First-principles data

r²SCAN predicts that the (001) surface of RhPt2Bi4 (space group C2/m) (12.1 Å film) has a density of states within about 0.2 eV of the Fermi level of 0.547 states/eV per atom. GGA-PBEsol predicts that a (101̄0) slab of Sr₃RhIn₃Sn₂ (space group P6̄2m, hexagonal) (film thickness 13.3 Å) has a density of states within about 0.2 eV of the Fermi level of 0.676 states/eV per atom. HSEsol predicts that a (010)-oriented slab of Mg₅Rh₆Bi (~13 Å thick ({110} of the parent cubic lattice)) has a density of states within about 0.2 eV of the Fermi level of 0.304 states/eV per atom. r²SCAN+rVV10 gives a (001) slab of TaNiGe (space group Pnma, orthorhombic) (film thickness 3.6 Å) a density of states within about 0.2 eV of the Fermi level of 0.754 states/eV per atom. SCAN+rVV10 predicts that a (100) slab of C49 ZrSi₂ (film thickness 7.3 Å) has a density of states within about 0.2 eV of the Fermi level of 0.680 states/eV per atom. DFT-LDA predicts that a (110)-oriented slab of CaZnIn₄ (roughly 13 angstroms thick, using the ordered phase's crystallographic axes, outermost calcium atoms replaced by strontium) (remark: doubtful) has a density of states within about 0.2 eV of the Fermi level of 0.387 states/eV per atom. DFT-LDA gives a (112̄0) slab of Ti₂NbAl₃ (space group P3̄m1, trigonal) (film thickness 6.8 Å) a density of states within about 0.2 eV of the Fermi level of 1.000 states/eV per atom. r²SCAN predicts that a (100) slab of Ge₂C (space group I4̄m2, tetragonal) (film thickness 7.0 Å) has a density of states within about 0.2 eV of the Fermi level of 0.216 states/eV per atom.